Relaxed structures from a DFT study of Co substituting for Ni at the coincidence interface of NiAl(110) with Ta-terminated WC-type TaN(0001)

They can include metastable forms and reference structures, such as a clean host or a free molecule. Learned potentials proposed many of the starting structures, and made any amorphous part.

A periodic cell (Al78CoN60Ni77Ta80, net moment 1 μB), relaxed in r2SCAN with the first 66 atoms held:
296
Lattice="-8.5906 8.0993 0 -5.7271 -12.149 0 -0.0582 0.4346 23.472" pbc="T T T"
Ni -6.718 -8.091 0.208
Ni -8.602 -3.862 0.227
Ni -9.191 -7.837 0.317
Ni -6.102 -4.305 0.259
Ni -3.56 -4.176 0.258
Ni -12.082 -3.805 0.308
Ni -11.728 -0.152 0.332
Ni -0.564 -0.095 0.284
Ni -8.913 0.208 0.302
Ni -9.167 4.173 0.252
Ni -5.968 4.305 0.345
Al -4.942 -9.923 0.364
Al -4.818 -6.424 0.356
Al -10.448 -5.653 0.384
Al -2.179 -2.166 0.442
Al -10.343 -2.115 0.378
Al -7.555 -1.764 0.414
Al -1.997 1.885 0.4
Al -10.459 2.085 0.374
Al -7.443 2.376 0.408
Al -7.668 6.096 0.378
Al -4.993 -2.033 0.492
Ni -3.462 -0.178 0.512
Ni -6.156 0.343 0.475
Al -4.598 2.141 0.517
Al -7.687 -6.005 0.758
N -4.347 -6.405 20.047
N -5.057 -9.253 20.054
N -7.192 -7.238 20.104
N -9.377 -5.212 20.108
N -6.496 -4.389 20.088
N -3.619 -3.574 20.053
N -11.529 -3.186 20.069
N -8.662 -2.391 20.101
N -5.774 -1.571 20.094
N -2.891 -0.736 20.09
N -10.801 -0.348 20.075
N -7.946 0.446 20.101
N -5.075 1.257 20.11
N -2.199 2.089 20.079
N -10.095 2.502 20.054
N -7.24 3.281 20.074
N -4.354 4.089 20.077
N -9.35 5.323 20.077
N -6.504 6.116 20.08
N -8.64 8.171 20.066
Ta -6.258 -10.439 21.516
Ta -8.389 -8.433 21.543
Ta -5.473 -7.631 21.539
Ta -10.57 -6.49 21.504
Ta -4.807 -4.744 21.475
Ta -12.706 -4.4 21.525
Ta -6.971 -2.798 21.55
Ta -4.045 -1.955 21.532
Ta -12.017 -1.556 21.528
Ta -1.183 -1.141 21.531
Ta -9.159 -0.771 21.541
Ta -11.3 1.288 21.519
Ta -8.502 2.066 21.524
Ta -5.632 2.887 21.543
Ta -10.563 4.123 21.522
Ta -7.689 4.861 21.549
Ta -7.681 -5.612 21.599
Ta -9.924 -3.611 21.555
Ta -6.274 0.002 21.598
Ta -3.388 0.92 21.597
Ni -11.926 -1.97 2.342
Ni -6.301 -10.106 2.408
Al -4.813 -8.113 2.397
Ni -3.377 -6.099 2.35
Ni -11.882 -5.935 2.376
Al -13.407 -3.986 2.357
Al -4.805 -4.046 2.415
Al -1.965 -4.037 2.376
Al -10.441 -3.919 2.401
Ni -8.961 -1.923 2.43
Al -1.955 -0.006 2.429
Al -10.433 0.058 2.376
Ni -9.016 2.127 2.377
Al -7.601 4.183 2.379
Ni -9.121 6.117 2.384
Al -7.696 -8.065 2.474
Ni -6.162 -6.065 2.537
Al -7.58 -3.961 2.469
Ni -3.457 -2.004 2.513
Ni -6.221 -1.923 2.544
Al -7.602 0.137 2.453
Al -4.801 0.076 2.52
Ni -6.147 2.148 2.494
Ni -3.335 2.059 2.527
Al -4.752 4.157 2.455
Ni -9.128 -5.984 2.582
Ni -3.361 -3.959 4.428
Ni -11.936 -3.948 4.377
Al -13.373 -1.954 4.394
Al -10.479 -1.951 4.411
Ni -11.906 0.053 4.394
Ni -0.49 0.052 4.416
Al -10.491 2.098 4.399
Ni -9.061 4.133 4.378
Al -7.625 6.151 4.404
Al -7.642 -10.059 4.488
Ni -9.092 -8.015 4.521
Ni -6.218 -8.025 4.457
Al -10.532 -5.986 4.52
Al -7.644 -6.006 4.525
Al -4.745 -6.021 4.468
Ni -9.052 -3.982 4.476
Ni -6.207 -4.01 4.495
Al -7.634 -1.953 4.523
Al -4.808 -1.952 4.543
Al -1.917 -1.966 4.451
Ni -9.046 0.079 4.46
Ni -6.217 0.093 4.542
Ni -3.359 0.052 4.516
Al -7.634 2.117 4.474
Al -4.771 2.099 4.535
Ni -6.189 4.115 4.452
Ni -6.193 -10.019 6.445
Al -4.746 -8.01 6.434
Ni -3.327 -5.96 6.441
Al -13.371 -3.963 6.403
Ni -11.926 -1.951 6.414
Al -10.498 0.082 6.438
Al -10.48 4.137 6.428
Al -7.604 4.115 6.445
Ni -9.033 6.147 6.446
Al -7.631 -8.004 6.517
Ni -11.957 -5.975 6.508
Ni -6.192 -5.999 6.523
Al -10.508 -3.982 6.464
Al -7.643 -3.972 6.545
Al -4.799 -3.951 6.476
Ni -9.085 -1.96 6.501
Ni -3.322 -1.945 6.511
Al -7.657 0.073 6.544
Al -1.899 0.087 6.465
Ni -9.077 2.113 6.474
Ni -3.327 2.118 6.528
Ni -9.083 -6.003 6.575
Ni -6.231 -1.93 6.583
Al -4.766 0.079 6.565
Ni -6.204 2.072 6.559
Al -4.789 4.123 6.554
Ni -12.007 -3.981 8.409
Ni -3.374 -3.924 8.395
Al -13.363 -1.92 8.441
Ni -11.902 0.06 8.439
Ni -0.469 0.095 8.418
Ni -8.996 4.109 8.397
Al -7.577 -9.973 8.533
Ni -6.123 -7.943 8.482
Al -4.733 -5.939 8.501
Al -10.522 -2.001 8.493
Al -1.833 -1.909 8.495
Ni -9.16 0.044 8.529
Ni -3.231 0.118 8.544
Al -10.538 2.098 8.474
Al -7.636 6.114 8.537
Ni -9.026 -7.992 8.582
Al -10.561 -6.053 8.567
Al -7.613 -5.933 8.583
Ni -9.129 -3.997 8.556
Ni -6.166 -3.906 8.591
Al -7.689 -1.954 8.591
Al -4.726 -1.876 8.563
Ni -6.225 0.073 8.615
Al -7.688 2.033 8.557
Al -4.712 2.087 8.589
Ni -6.243 4.03 8.594
Al -10.475 4.179 10.202
Al -13.542 -3.965 10.426
Ni -11.979 -2.166 10.428
Ni -6.098 -9.731 10.511
Al -4.566 -7.916 10.473
Al -10.765 -4.177 10.485
Al -10.575 -0.107 10.549
Al -1.808 0.272 10.549
Al -7.449 -7.729 10.558
Ni -5.953 -5.803 10.605
Ni -3.428 -5.739 10.597
Al -7.682 -4.027 10.577
Al -4.697 -3.608 10.571
Ni -6.369 -1.776 10.647
Al -4.642 -0.07 10.58
Al -7.817 0.208 10.589
Ni -6.029 1.898 10.617
Al -7.685 3.747 10.587
Al -4.736 4.109 10.582
Ni -9.215 -5.949 10.707
Ni -9.159 -2.104 10.664
Ni -2.895 -1.814 10.722
Ni -9.576 2.054 10.742
Ni -3.171 2.247 10.662
Co -8.92 5.959 10.725
Ni -6.393 5.958 10.696
Ta -6.293 -10.52 12.841
Ta -11.996 -1.51 12.822
Ta -10.563 4.105 12.827
Ta -8.5 -8.46 12.911
Ta -5.641 -7.648 12.892
Ta -10.559 -6.409 12.903
Ta -7.688 -5.669 12.882
Ta -4.852 -4.873 12.918
Ta -12.643 -4.399 12.877
Ta -9.78 -3.568 12.891
Ta -6.983 -2.778 12.903
Ta -4.197 -1.994 12.873
Ta -1.26 -1.188 12.882
Ta -9.12 -0.721 12.907
Ta -6.281 0.064 12.9
Ta -3.429 0.852 12.892
Ta -11.261 1.284 12.871
Ta -8.332 2.088 12.883
Ta -5.571 2.91 12.911
Ta -7.678 4.97 12.943
N -5.082 -9.273 14.321
N -4.36 -6.441 14.349
N -9.351 -5.207 14.35
N -3.656 -3.593 14.32
N -11.489 -3.167 14.327
N -2.941 -0.769 14.334
N -10.795 -0.343 14.337
N -2.225 2.067 14.339
N -10.06 2.48 14.317
N -9.364 5.327 14.34
N -8.645 8.145 14.328
N -7.243 -7.248 14.364
N -6.51 -4.414 14.352
N -8.643 -2.36 14.358
N -5.803 -1.569 14.361
N -7.919 0.464 14.369
N -5.073 1.272 14.358
N -7.212 3.313 14.381
N -4.368 4.119 14.377
N -6.487 6.141 14.366
Ta -11.99 -1.563 15.746
Ta -10.56 4.105 15.741
Ta -6.264 -10.479 15.751
Ta -8.416 -8.454 15.78
Ta -5.551 -7.648 15.763
Ta -10.557 -6.416 15.785
Ta -7.698 -5.615 15.78
Ta -4.834 -4.808 15.767
Ta -12.703 -4.389 15.76
Ta -9.84 -3.582 15.771
Ta -6.981 -2.781 15.782
Ta -4.12 -1.972 15.765
Ta -1.257 -1.158 15.762
Ta -9.126 -0.749 15.777
Ta -6.264 0.057 15.785
Ta -3.404 0.861 15.775
Ta -11.274 1.271 15.756
Ta -8.41 2.087 15.774
Ta -5.549 2.893 15.788
Ta -7.696 4.921 15.786
N -5.068 -9.261 17.197
N -7.219 -7.233 17.221
N -4.354 -6.428 17.2
N -9.361 -5.207 17.224
N -6.508 -4.403 17.22
N -3.634 -3.585 17.199
N -11.511 -3.181 17.205
N -8.649 -2.374 17.223
N -5.785 -1.565 17.223
N -2.922 -0.752 17.214
N -10.797 -0.35 17.205
N -7.932 0.458 17.224
N -5.068 1.266 17.229
N -2.206 2.077 17.213
N -10.082 2.489 17.198
N -7.218 3.292 17.224
N -4.355 4.1 17.226
N -9.369 5.322 17.206
N -6.501 6.135 17.216
N -8.647 8.157 17.2
Ta -6.26 -10.467 18.643
Ta -5.545 -7.632 18.648
Ta -4.831 -4.797 18.637
Ta -12.705 -4.398 18.647
Ta -11.99 -1.561 18.643
Ta -11.275 1.276 18.64
Ta -10.556 4.114 18.637
Ta -8.409 -8.448 18.664
Ta -10.558 -6.428 18.659
Ta -7.694 -5.614 18.682
Ta -9.844 -3.592 18.664
Ta -6.982 -2.779 18.669
Ta -4.111 -1.959 18.656
Ta -1.247 -1.151 18.652
Ta -9.128 -0.759 18.663
Ta -6.262 0.051 18.68
Ta -3.397 0.868 18.674
Ta -8.415 2.076 18.656
Ta -5.549 2.88 18.67
Ta -7.696 4.916 18.658

A periodic cell (Al78CoN60Ni77Ta80, net moment 0.6 μB), relaxed in r2SCAN with the first 66 atoms held:
296
Lattice="-8.5906 8.0993 0 -5.7271 -12.149 0 -0.0582 0.4346 23.472" pbc="T T T"
Ni -6.718 -8.091 0.208
Ni -8.602 -3.862 0.227
Ni -9.191 -7.837 0.317
Ni -6.102 -4.305 0.259
Ni -3.56 -4.176 0.258
Ni -12.082 -3.805 0.308
Ni -11.728 -0.152 0.332
Ni -0.564 -0.095 0.284
Ni -8.913 0.208 0.302
Ni -9.167 4.173 0.252
Ni -5.968 4.305 0.345
Al -4.942 -9.923 0.364
Al -4.818 -6.424 0.356
Al -10.448 -5.653 0.384
Al -2.179 -2.166 0.442
Al -10.343 -2.115 0.378
Al -7.555 -1.764 0.414
Al -1.997 1.885 0.4
Al -10.459 2.085 0.374
Al -7.443 2.376 0.408
Al -7.668 6.096 0.378
Al -4.993 -2.033 0.492
Ni -3.462 -0.178 0.512
Ni -6.156 0.343 0.475
Al -4.598 2.141 0.517
Al -7.687 -6.005 0.758
N -4.347 -6.405 20.047
N -5.057 -9.253 20.054
N -7.192 -7.238 20.104
N -9.377 -5.212 20.108
N -6.496 -4.389 20.088
N -3.619 -3.574 20.053
N -11.529 -3.186 20.069
N -8.662 -2.391 20.101
N -5.774 -1.571 20.094
N -2.891 -0.736 20.09
N -10.801 -0.348 20.075
N -7.946 0.446 20.101
N -5.075 1.257 20.11
N -2.199 2.089 20.079
N -10.095 2.502 20.054
N -7.24 3.281 20.074
N -4.354 4.089 20.077
N -9.35 5.323 20.077
N -6.504 6.116 20.08
N -8.64 8.171 20.066
Ta -6.258 -10.439 21.516
Ta -8.389 -8.433 21.543
Ta -5.473 -7.631 21.539
Ta -10.57 -6.49 21.504
Ta -4.807 -4.744 21.475
Ta -12.706 -4.4 21.525
Ta -6.971 -2.798 21.55
Ta -4.045 -1.955 21.532
Ta -12.017 -1.556 21.528
Ta -1.183 -1.141 21.531
Ta -9.159 -0.771 21.541
Ta -11.3 1.288 21.519
Ta -8.502 2.066 21.524
Ta -5.632 2.887 21.543
Ta -10.563 4.123 21.522
Ta -7.689 4.861 21.549
Ta -7.681 -5.612 21.599
Ta -9.924 -3.611 21.555
Ta -6.274 0.002 21.598
Ta -3.388 0.92 21.597
Ni -3.38 -6.101 2.349
Ni -11.927 -1.971 2.343
Ni -6.303 -10.111 2.409
Al -4.817 -8.116 2.397
Ni -11.884 -5.939 2.377
Al -4.811 -4.051 2.414
Al -13.407 -3.989 2.358
Al -1.969 -4.039 2.375
Al -10.445 -3.922 2.402
Ni -8.964 -1.926 2.432
Al -1.958 -0.011 2.429
Al -10.435 0.055 2.374
Ni -9.018 2.125 2.378
Al -7.604 4.181 2.378
Ni -9.123 6.115 2.381
Al -7.701 -8.071 2.473
Ni -6.168 -6.072 2.539
Al -7.588 -3.967 2.471
Ni -3.462 -2.009 2.513
Ni -6.228 -1.932 2.544
Al -7.606 0.133 2.452
Al -4.809 0.07 2.52
Ni -3.34 2.05 2.526
Ni -6.152 2.144 2.494
Al -4.757 4.152 2.456
Ni -9.134 -5.99 2.581
Ni -11.938 -3.954 4.381
Ni -3.367 -3.966 4.427
Al -13.373 -1.961 4.394
Al -10.484 -1.958 4.415
Al -1.922 -1.972 4.448
Ni -11.907 0.047 4.389
Ni -0.493 0.047 4.416
Al -10.496 2.093 4.398
Ni -9.066 4.128 4.373
Al -7.631 6.145 4.404
Al -7.65 -10.067 4.486
Ni -9.103 -8.025 4.521
Ni -6.225 -8.036 4.458
Al -10.539 -5.995 4.522
Al -7.653 -6.016 4.526
Al -4.75 -6.029 4.465
Ni -9.063 -3.992 4.481
Ni -6.218 -4.02 4.495
Al -7.644 -1.963 4.528
Al -4.82 -1.961 4.543
Ni -3.37 0.044 4.513
Ni -9.052 0.074 4.46
Ni -6.229 0.082 4.543
Al -7.641 2.109 4.475
Al -4.782 2.09 4.535
Ni -6.198 4.107 4.452
Ni -6.196 -10.025 6.436
Al -4.748 -8.021 6.427
Ni -3.333 -5.968 6.439
Al -13.376 -3.974 6.404
Ni -11.924 -1.965 6.424
Al -10.506 0.068 6.44
Al -10.485 4.126 6.424
Al -7.618 4.102 6.447
Ni -9.041 6.139 6.446
Al -7.643 -8.015 6.513
Ni -11.968 -5.992 6.51
Ni -6.199 -6.012 6.52
Al -10.521 -3.997 6.475
Al -7.655 -3.985 6.548
Al -4.809 -3.962 6.471
Ni -9.1 -1.975 6.51
Ni -3.332 -1.954 6.502
Al -7.669 0.058 6.549
Al -1.908 0.078 6.458
Ni -9.086 2.092 6.477
Ni -3.342 2.106 6.524
Ni -9.095 -6.012 6.582
Ni -6.249 -1.944 6.592
Al -4.779 0.067 6.564
Ni -6.218 2.06 6.561
Al -4.801 4.111 6.555
Ni -12.032 -4.018 8.432
Ni -3.383 -3.934 8.382
Al -13.363 -1.938 8.437
Ni -11.916 0.048 8.431
Ni -0.481 0.112 8.405
Ni -9.015 4.084 8.398
Al -7.594 -9.98 8.52
Ni -6.128 -7.964 8.466
Al -4.743 -5.953 8.5
Al -10.535 -2.027 8.526
Al -1.844 -1.919 8.485
Ni -9.176 0.022 8.538
Ni -3.239 0.105 8.534
Al -10.552 2.077 8.476
Al -7.663 6.091 8.534
Ni -9.037 -8.002 8.582
Al -10.577 -6.071 8.572
Al -7.616 -5.949 8.581
Ni -9.144 -4.024 8.56
Ni -6.169 -3.919 8.579
Al -7.712 -1.972 8.614
Al -4.735 -1.886 8.561
Ni -6.235 0.06 8.614
Al -7.701 2.015 8.562
Al -4.724 2.076 8.588
Ni -6.261 4.016 8.599
Al -10.518 4.144 10.195
Al -13.577 -4.026 10.439
Ni -6.108 -9.776 10.48
Al -4.587 -7.947 10.461
Al -7.44 -7.765 10.549
Al -10.756 -4.202 10.498
Ni -12.013 -2.206 10.457
Al -1.835 0.27 10.542
Ni -5.986 -5.81 10.599
Ni -3.464 -5.766 10.615
Al -7.69 -4.016 10.576
Al -4.717 -3.619 10.566
Ni -6.37 -1.779 10.647
Al -10.59 -0.134 10.555
Al -4.643 -0.079 10.578
Al -7.832 0.188 10.593
Ni -6.032 1.884 10.619
Al -7.692 3.723 10.597
Al -4.751 4.113 10.581
Ni -9.162 -5.977 10.695
Co -9.176 -2.115 10.714
Ni -2.897 -1.83 10.712
Ni -9.596 2.04 10.747
Ni -3.185 2.247 10.657
Ni -8.97 5.873 10.701
Ni -6.439 5.961 10.699
Ta -6.284 -10.525 12.831
Ta -11.988 -1.503 12.827
Ta -10.553 4.108 12.825
Ta -8.499 -8.459 12.907
Ta -5.631 -7.646 12.89
Ta -10.556 -6.404 12.898
Ta -7.683 -5.669 12.884
Ta -4.848 -4.871 12.92
Ta -12.635 -4.391 12.887
Ta -9.771 -3.559 12.886
Ta -6.978 -2.779 12.902
Ta -4.192 -1.994 12.869
Ta -1.245 -1.182 12.882
Ta -9.117 -0.719 12.905
Ta -6.278 0.063 12.9
Ta -3.426 0.853 12.89
Ta -11.255 1.286 12.876
Ta -8.331 2.085 12.884
Ta -5.568 2.909 12.909
Ta -7.667 4.972 12.951
N -5.078 -9.271 14.321
N -3.65 -3.592 14.318
N -11.482 -3.162 14.33
N -2.933 -0.769 14.33
N -10.79 -0.341 14.343
N -2.222 2.068 14.335
N -10.055 2.481 14.319
N -9.358 5.329 14.339
N -8.639 8.149 14.329
N -7.239 -7.248 14.362
N -4.355 -6.44 14.35
N -9.345 -5.206 14.35
N -6.505 -4.413 14.353
N -8.641 -2.358 14.355
N -5.799 -1.569 14.359
N -7.914 0.466 14.374
N -5.069 1.272 14.356
N -7.207 3.315 14.38
N -4.365 4.121 14.374
N -6.479 6.145 14.368
Ta -6.261 -10.477 15.749
Ta -11.987 -1.561 15.748
Ta -10.556 4.107 15.741
Ta -8.413 -8.454 15.778
Ta -5.549 -7.647 15.762
Ta -10.552 -6.414 15.784
Ta -7.695 -5.614 15.78
Ta -4.83 -4.807 15.767
Ta -12.699 -4.387 15.762
Ta -9.836 -3.581 15.772
Ta -6.977 -2.781 15.782
Ta -4.115 -1.972 15.763
Ta -1.253 -1.157 15.76
Ta -9.122 -0.748 15.779
Ta -6.26 0.057 15.785
Ta -3.399 0.861 15.773
Ta -11.27 1.273 15.758
Ta -8.406 2.088 15.775
Ta -5.545 2.894 15.787
Ta -7.692 4.923 15.786
N -5.067 -9.26 17.198
N -7.217 -7.233 17.22
N -4.352 -6.427 17.2
N -9.358 -5.207 17.224
N -6.505 -4.402 17.22
N -3.631 -3.584 17.199
N -11.508 -3.18 17.206
N -8.646 -2.374 17.223
N -5.782 -1.565 17.223
N -2.919 -0.751 17.213
N -10.795 -0.348 17.206
N -7.928 0.459 17.225
N -5.065 1.266 17.229
N -2.204 2.077 17.212
N -10.079 2.491 17.199
N -7.215 3.293 17.224
N -4.353 4.101 17.224
N -9.366 5.323 17.206
N -6.498 6.136 17.217
N -8.645 8.159 17.2
Ta -6.259 -10.467 18.642
Ta -5.544 -7.631 18.647
Ta -4.829 -4.797 18.637
Ta -12.704 -4.398 18.648
Ta -11.989 -1.56 18.643
Ta -11.273 1.276 18.64
Ta -10.555 4.115 18.637
Ta -8.408 -8.448 18.663
Ta -10.556 -6.427 18.659
Ta -7.693 -5.614 18.682
Ta -9.842 -3.591 18.664
Ta -6.981 -2.778 18.669
Ta -4.109 -1.958 18.656
Ta -1.246 -1.15 18.652
Ta -9.127 -0.758 18.663
Ta -6.26 0.051 18.68
Ta -3.396 0.868 18.673
Ta -8.413 2.076 18.656
Ta -5.547 2.88 18.67
Ta -7.695 4.916 18.658

A periodic cell (Al78CoN60Ni77Ta80, net moment 1.1 μB), relaxed in r2SCAN with the first 66 atoms held:
296
Lattice="-8.5906 8.0993 0 -5.7271 -12.149 0 -0.0582 0.4346 23.472" pbc="T T T"
Ni -6.718 -8.091 0.208
Ni -8.602 -3.862 0.227
Ni -9.191 -7.837 0.317
Ni -6.102 -4.305 0.259
Ni -3.56 -4.176 0.258
Ni -12.082 -3.805 0.308
Ni -11.728 -0.152 0.332
Ni -0.564 -0.095 0.284
Ni -8.913 0.208 0.302
Ni -9.167 4.173 0.252
Ni -5.968 4.305 0.345
Al -4.942 -9.923 0.364
Al -4.818 -6.424 0.356
Al -10.448 -5.653 0.384
Al -2.179 -2.166 0.442
Al -10.343 -2.115 0.378
Al -7.555 -1.764 0.414
Al -1.997 1.885 0.4
Al -10.459 2.085 0.374
Al -7.443 2.376 0.408
Al -7.668 6.096 0.378
Al -4.993 -2.033 0.492
Ni -3.462 -0.178 0.512
Ni -6.156 0.343 0.475
Al -4.598 2.141 0.517
Al -7.687 -6.005 0.758
N -4.347 -6.405 20.047
N -5.057 -9.253 20.054
N -7.192 -7.238 20.104
N -9.377 -5.212 20.108
N -6.496 -4.389 20.088
N -3.619 -3.574 20.053
N -11.529 -3.186 20.069
N -8.662 -2.391 20.101
N -5.774 -1.571 20.094
N -2.891 -0.736 20.09
N -10.801 -0.348 20.075
N -7.946 0.446 20.101
N -5.075 1.257 20.11
N -2.199 2.089 20.079
N -10.095 2.502 20.054
N -7.24 3.281 20.074
N -4.354 4.089 20.077
N -9.35 5.323 20.077
N -6.504 6.116 20.08
N -8.64 8.171 20.066
Ta -6.258 -10.439 21.516
Ta -8.389 -8.433 21.543
Ta -5.473 -7.631 21.539
Ta -10.57 -6.49 21.504
Ta -4.807 -4.744 21.475
Ta -12.706 -4.4 21.525
Ta -6.971 -2.798 21.55
Ta -4.045 -1.955 21.532
Ta -12.017 -1.556 21.528
Ta -1.183 -1.141 21.531
Ta -9.159 -0.771 21.541
Ta -11.3 1.288 21.519
Ta -8.502 2.066 21.524
Ta -5.632 2.887 21.543
Ta -10.563 4.123 21.522
Ta -7.689 4.861 21.549
Ta -7.681 -5.612 21.599
Ta -9.924 -3.611 21.555
Ta -6.274 0.002 21.598
Ta -3.388 0.92 21.597
Ni -3.382 -6.101 2.349
Ni -11.929 -1.97 2.342
Ni -6.303 -10.109 2.409
Al -4.818 -8.115 2.397
Ni -11.886 -5.935 2.374
Al -13.408 -3.989 2.359
Al -4.811 -4.049 2.416
Al -1.968 -4.039 2.373
Al -10.446 -3.922 2.403
Ni -8.966 -1.926 2.429
Al -1.957 -0.009 2.429
Al -10.436 0.056 2.375
Al -7.608 0.134 2.449
Ni -9.019 2.126 2.376
Al -7.603 4.181 2.381
Ni -9.122 6.115 2.381
Al -7.701 -8.069 2.474
Ni -6.168 -6.07 2.54
Al -7.588 -3.966 2.473
Ni -3.46 -2.008 2.511
Ni -6.228 -1.929 2.541
Al -4.806 0.071 2.516
Ni -6.152 2.143 2.492
Ni -3.339 2.054 2.526
Al -4.759 4.154 2.458
Ni -9.133 -5.988 2.583
Ni -11.94 -3.953 4.383
Ni -3.363 -3.965 4.426
Al -13.376 -1.96 4.395
Al -10.486 -1.957 4.413
Al -1.92 -1.971 4.447
Ni -11.91 0.048 4.389
Ni -0.493 0.047 4.418
Al -10.498 2.092 4.396
Ni -9.069 4.126 4.376
Al -7.63 6.144 4.406
Al -7.649 -10.066 4.486
Ni -9.1 -8.022 4.521
Ni -6.224 -8.034 4.46
Al -10.542 -5.996 4.522
Al -7.651 -6.013 4.527
Al -4.751 -6.025 4.468
Ni -9.066 -3.992 4.482
Ni -6.218 -4.006 4.505
Al -7.647 -1.961 4.521
Al -4.815 -1.96 4.535
Ni -3.37 0.046 4.514
Ni -9.051 0.074 4.461
Ni -6.228 0.084 4.528
Al -7.643 2.109 4.47
Al -4.778 2.091 4.53
Ni -6.198 4.096 4.464
Ni -6.198 -10.022 6.44
Al -4.745 -8.019 6.432
Ni -3.33 -5.968 6.441
Al -13.38 -3.972 6.41
Ni -11.93 -1.965 6.419
Al -10.503 0.069 6.438
Al -10.488 4.128 6.428
Al -7.621 4.109 6.448
Ni -9.046 6.141 6.447
Al -7.642 -8.012 6.515
Ni -11.968 -5.989 6.516
Ni -6.2 -6.012 6.526
Al -10.522 -3.997 6.477
Al -7.658 -3.986 6.549
Al -4.804 -3.966 6.471
Ni -9.1 -1.976 6.503
Ni -3.332 -1.956 6.498
Al -7.664 0.06 6.542
Al -1.912 0.081 6.459
Ni -9.088 2.101 6.469
Ni -3.34 2.113 6.521
Ni -9.095 -6.014 6.577
Ni -6.241 -1.948 6.571
Al -4.783 0.07 6.558
Ni -6.22 2.067 6.551
Al -4.801 4.115 6.555
Ni -12.03 -4.014 8.435
Ni -3.391 -3.929 8.389
Al -13.363 -1.937 8.441
Ni -11.896 0.043 8.437
Ni -0.498 0.117 8.412
Ni -9.014 4.084 8.4
Al -7.602 -9.977 8.521
Ni -6.128 -7.963 8.471
Al -4.738 -5.958 8.5
Al -10.534 -2.025 8.507
Al -1.85 -1.918 8.486
Ni -9.155 0.025 8.531
Ni -3.264 0.106 8.534
Al -10.545 2.08 8.477
Al -7.668 6.099 8.535
Ni -9.048 -8.003 8.58
Al -10.573 -6.063 8.572
Al -7.621 -5.951 8.581
Ni -9.134 -4.011 8.568
Ni -6.173 -3.927 8.58
Al -7.687 -1.96 8.591
Al -4.748 -1.885 8.56
Co -6.231 0.063 8.58
Al -7.688 2.02 8.555
Al -4.738 2.075 8.585
Ni -6.26 4.031 8.598
Al -10.52 4.144 10.197
Al -13.582 -4.017 10.442
Ni -6.117 -9.775 10.478
Al -4.582 -7.957 10.462
Al -7.446 -7.766 10.548
Al -10.769 -4.217 10.507
Ni -11.998 -2.208 10.453
Al -1.844 0.272 10.543
Ni -5.982 -5.825 10.597
Ni -3.466 -5.769 10.619
Al -7.675 -4.023 10.578
Al -4.723 -3.62 10.571
Ni -6.371 -1.784 10.647
Al -10.584 -0.127 10.552
Al -4.662 -0.074 10.568
Al -7.808 0.205 10.578
Ni -6.032 1.902 10.619
Al -7.697 3.725 10.597
Al -4.754 4.119 10.583
Ni -9.16 -5.968 10.698
Ni -9.168 -2.117 10.668
Ni -2.903 -1.828 10.716
Ni -3.192 2.252 10.661
Ni -8.976 5.876 10.7
Ni -6.449 5.958 10.701
Ni -9.599 2.042 10.756
Ta -6.285 -10.525 12.831
Ta -11.988 -1.505 12.829
Ta -10.553 4.107 12.826
Ta -8.5 -8.457 12.908
Ta -5.632 -7.645 12.889
Ta -10.556 -6.404 12.9
Ta -7.682 -5.669 12.884
Ta -4.846 -4.875 12.922
Ta -12.635 -4.39 12.886
Ta -9.773 -3.562 12.893
Ta -6.978 -2.78 12.905
Ta -4.191 -1.995 12.871
Ta -1.246 -1.182 12.882
Ta -9.113 -0.719 12.905
Ta -6.277 0.063 12.898
Ta -3.429 0.85 12.887
Ta -11.252 1.283 12.875
Ta -8.328 2.089 12.885
Ta -5.569 2.911 12.91
Ta -7.669 4.974 12.952
N -5.077 -9.271 14.321
N -3.651 -3.593 14.319
N -11.482 -3.163 14.331
N -2.934 -0.769 14.33
N -10.789 -0.341 14.341
N -2.222 2.068 14.334
N -10.055 2.48 14.319
N -9.359 5.33 14.34
N -8.64 8.149 14.329
N -7.239 -7.248 14.363
N -4.355 -6.441 14.351
N -9.346 -5.205 14.35
N -6.504 -4.414 14.353
N -8.639 -2.359 14.36
N -5.799 -1.568 14.359
N -7.915 0.465 14.371
N -5.07 1.272 14.355
N -7.208 3.315 14.381
N -4.365 4.122 14.375
N -6.48 6.145 14.369
Ta -6.261 -10.477 15.749
Ta -11.987 -1.561 15.748
Ta -10.556 4.107 15.741
Ta -8.413 -8.454 15.779
Ta -5.548 -7.648 15.762
Ta -10.553 -6.414 15.785
Ta -7.695 -5.615 15.78
Ta -4.83 -4.808 15.768
Ta -12.7 -4.387 15.763
Ta -9.836 -3.581 15.773
Ta -6.977 -2.781 15.782
Ta -4.115 -1.972 15.763
Ta -1.253 -1.157 15.76
Ta -9.122 -0.748 15.778
Ta -6.26 0.057 15.784
Ta -3.4 0.861 15.772
Ta -11.27 1.272 15.758
Ta -8.406 2.088 15.775
Ta -5.545 2.894 15.787
Ta -7.693 4.923 15.787
N -5.067 -9.26 17.198
N -7.217 -7.233 17.221
N -4.352 -6.427 17.201
N -9.358 -5.207 17.225
N -6.505 -4.402 17.22
N -3.631 -3.585 17.199
N -11.508 -3.18 17.207
N -8.646 -2.374 17.224
N -5.782 -1.564 17.223
N -2.919 -0.751 17.213
N -10.794 -0.349 17.206
N -7.929 0.459 17.224
N -5.065 1.266 17.228
N -2.204 2.077 17.212
N -10.079 2.49 17.199
N -7.215 3.293 17.225
N -4.353 4.1 17.225
N -9.366 5.323 17.206
N -6.498 6.136 17.218
N -8.645 8.159 17.2
Ta -6.259 -10.467 18.642
Ta -5.544 -7.631 18.648
Ta -4.829 -4.797 18.637
Ta -12.704 -4.398 18.648
Ta -11.988 -1.56 18.644
Ta -11.273 1.276 18.64
Ta -10.555 4.115 18.637
Ta -8.408 -8.448 18.663
Ta -10.556 -6.427 18.659
Ta -7.693 -5.614 18.682
Ta -9.842 -3.591 18.665
Ta -6.981 -2.778 18.669
Ta -4.109 -1.958 18.656
Ta -1.246 -1.15 18.652
Ta -9.127 -0.758 18.663
Ta -6.26 0.051 18.679
Ta -3.396 0.868 18.673
Ta -8.413 2.076 18.656
Ta -5.547 2.88 18.67
Ta -7.695 4.916 18.659
